{"formula": "Cd₄SnSe₅", "sg": "I4/mmm", "xc": "PBEsol", "remark": "without LO-TO splitting", "top zone-centre optical mode [cm⁻¹]": 165}
{"formula": "Ag₂CuSbTe₄", "sg": "I-42m", "xc": "PBEsol", "remark": "without LO-TO splitting", "top zone-centre optical mode [cm⁻¹]": 179}
{"formula": "CdCoOS", "sg": "P4/nmm", "xc": "CHGNet 0.3.0 (machine-learned potential)", "remark": "without LO-TO splitting", "top zone-centre optical mode [cm⁻¹]": 366}
{"formula": "Ti2IrO5", "sg": "C2/m", "xc": "MACE-MPA-0 (machine-learned potential)", "remark": "without LO-TO splitting", "top zone-centre optical mode [cm⁻¹]": 651}
{"formula": "MnAuAg", "sg": "I4mm", "xc": "SevenNet-l3i5 (machine-learned potential)", "remark": "without LO-TO splitting", "top zone-centre optical mode [cm⁻¹]": 159}
{"formula": "Pb6S5Te", "sg": "P2/m", "xc": "PBEsol", "remark": "without LO-TO splitting", "top zone-centre optical mode [cm⁻¹]": 228}
{"formula": "ScCuSSe", "sg": "C2/m", "xc": "PET-OMat-S (machine-learned potential)", "remark": "without LO-TO splitting", "top zone-centre optical mode [cm⁻¹]": 306}
{"formula": "Ti6NO", "sg": "P-31c", "xc": "PBEsol", "remark": "without LO-TO splitting", "top zone-centre optical mode [cm⁻¹]": 571}
{"formula": "Zr₆VGa₂", "sg": "P-62m", "xc": "r2SCAN", "remark": "doubtful: it relaxed to a cell whose proportions differ from the given one's by over 8%; without LO-TO splitting", "top zone-centre optical mode [cm⁻¹]": 280}
{"formula": "Ba₂Sr₇", "sg": "P-3m1", "xc": "MACE-MPA-0 (machine-learned potential)", "remark": "without LO-TO splitting", "top zone-centre optical mode [cm⁻¹]": 96}
{"formula": "Co2AlSi", "sg": "P4/mmm", "xc": "PBEsol", "remark": "without LO-TO splitting", "top zone-centre optical mode [cm⁻¹]": 404}
{"formula": "CaCu₃", "sg": "R-3m", "xc": "PET-MAD-S 1.6 (machine-learned potential)", "remark": "without LO-TO splitting", "top zone-centre optical mode [cm⁻¹]": 245}
{"formula": "Mg₂TaN₃", "sg": "C2/c", "xc": "PBEsol", "remark": "without LO-TO splitting", "top zone-centre optical mode [cm⁻¹]": 796}
{"formula": "Co₂AuSn₄", "sg": "R-3m", "xc": "MACE-MPA-0 (machine-learned potential)", "remark": "without LO-TO splitting", "top zone-centre optical mode [cm⁻¹]": 204}
{"formula": "Ti6C2N", "sg": "P42/mnm", "xc": "PET-OMAD-S (machine-learned potential)", "remark": "without LO-TO splitting", "top zone-centre optical mode [cm⁻¹]": 700}
{"formula": "LaPt2PdSi2", "sg": "P-3m1", "xc": "PET-OMAD-S (machine-learned potential)", "remark": "without LO-TO splitting", "top zone-centre optical mode [cm⁻¹]": 332}
{"formula": "Ti₅Mn₄Fe", "sg": "P4/mmm", "xc": "PBEsol", "remark": "without LO-TO splitting", "top zone-centre optical mode [cm⁻¹]": 350}
{"formula": "In₃Cu₂Co₂Sb₃", "sg": "P3m1", "xc": "MACE-MPA-0 (machine-learned potential)", "remark": "without LO-TO splitting", "top zone-centre optical mode [cm⁻¹]": 188}
{"formula": "Ta₂Ni₃Al", "sg": "P6₃/mmc", "xc": "MACE-MPA-0 (machine-learned potential)", "remark": "without LO-TO splitting", "top zone-centre optical mode [cm⁻¹]": 403}
{"formula": "NiAuZn₃", "sg": "P2₁/m", "xc": "PBEsol", "remark": "without LO-TO splitting", "top zone-centre optical mode [cm⁻¹]": 215}
{"formula": "YHfIr2", "sg": "P4/mmm", "xc": "vdW-DF2", "remark": "without LO-TO splitting", "top zone-centre optical mode [cm⁻¹]": 170}
{"formula": "In5P2As3", "sg": "C2", "xc": "PET-MAD-S 1.6 (machine-learned potential)", "remark": "without LO-TO splitting", "top zone-centre optical mode [cm⁻¹]": 312}
{"formula": "InGaAl3As5", "sg": "Cm", "xc": "PBEsol", "remark": "without LO-TO splitting", "top zone-centre optical mode [cm⁻¹]": 359}
{"formula": "CaMg2Ir", "sg": "Cmcm", "xc": "MACE-MPA-0 (machine-learned potential)", "remark": "without LO-TO splitting", "top zone-centre optical mode [cm⁻¹]": 285}